## reaction Ir(C2H4)2(Cp)* → Ir(C2H4)2* + (Cp)* on Ir(111) precovered with 5.0 O per nm², surface cell area 1.61 nm²
rev-vdW-DF2 results
remark: this method missed its lab check on clean surfaces' barriers; the saddle is mainly another motion than the bond's breaking
activation energy (E_a) relative to the adsorbed reactant state: 1.05 eV

## (CH3)2NNH2* → N(CH3)2* + NH2* on PF3-precovered Rh(111) (3.0 PF3/nm²), surface cell area 1.01 nm²
r2SCAN+rVV10//rev-vdW-DF2 results
remark: the same calculation in rev-vdW-DF2 missed its lab check on clean surfaces' barriers; the layer rearranges into a higher form than its reference, and a lower one may exist; the slab's lower magnetic state isn't used
activation energy (E_a) relative to the adsorbed reactant state: 0.80 eV
transition-state destabilisation relative to the clean surface, both energies referenced to the gas (positive = less stable): 0.00 eV

## the reaction Si2H6* → SiH3SiH2* + H* on Si-terminated CoSi2(111) precovered with 9.9 Cl per nm², 1.12 nm² cell
RPBE//rev-vdW-DF2 results
remark: the surface itself rearranges; the layer has a lower arrangement that the search missed; the layer rearranges into a higher form than its reference, and a lower one may exist; may include a further rebuilding of the surface; a lower path may have been missed; the reactant is unbound in this method, so this means little
activation energy (E_a) relative to the adsorbed reactant state: 2.71 eV

## surface reaction RuO(CH2CHCHCH2)_ads → RuO_ads + CH2CHCHCH2_ads over Ru(10-15)
optB88-vdW//rev-vdW-DF2 results
remark: the same calculation in rev-vdW-DF2 missed its lab check; a bond is so stretched that an adsorbate may be little more than its pieces
activation energy (E_a) relative to the adsorbed reactant state: 0.19 eV

## breakdown of CH3OH* into CH3* and OH* on an Mo(110) surface carrying a preadsorbed Cl layer of 5.3 atoms per nm², surface cell area 1.12 nm²
RPBE//rev-vdW-DF2 results
remark: a structure isn't fully relaxed; a lower path, on which other bonds change too, may exist
activation energy (E_a) relative to the adsorbed reactant state: 1.40 eV
saddle-point energy with respect to the gaseous reactant: 1.44 eV
transition-state destabilisation relative to the clean surface, both energies referenced to the gas (positive = less stable): 0.47 eV

## reaction Cu(Me-amd)* → Cu(CH3NC(CH3)NCH2)* + H* on Al-terminated θ-CuAl2(001) precovered with 6.8 CH3 per nm², 1.46 nm² cell, Me-amd: N,N'-dimethylacetamidinate
optB88-vdW//rev-vdW-DF2 results
remark: the same calculation in rev-vdW-DF2 missed its lab check on clean surfaces' barriers; the surface itself rearranges; the layer rearranges into a higher form than its reference, and a lower one may exist
activation energy (E_a) relative to the adsorbed reactant state: 1.56 eV
saddle-point energy with respect to the gaseous reactant: -1.97 eV
transition-state destabilisation relative to the clean surface, both energies referenced to the gas (positive = less stable): 1.88 eV

## reaction Ni(iPr-amd)2* → Ni(CH3CH(CH2)NC(CH3)NCH(CH3)CH3)(iPr-amd)* + H* on Al/Ni-terminated NiAl(110) precovered with 21.9 Ni per nm², 1.64 nm² cell, iPr-amd: N,N'-diisopropylacetamidinate
RPBE//rev-vdW-DF2 results
remark: may include the slab's own magnetism; the barrier may be far too high, as the path may not begin at the reactant's lowest pose; the surface itself rearranges; the program warned about an electronic state
activation energy (E_a) relative to the adsorbed reactant state: 1.45 eV

## on-surface decomposition Al(N(CH3)3)* → Al* + N(CH3)3* over Al/Ru-terminated RuAl(110)
rev-vdW-DF2 results
remark: this method missed its lab check
activation energy (E_a) relative to the adsorbed reactant state: 0.77 eV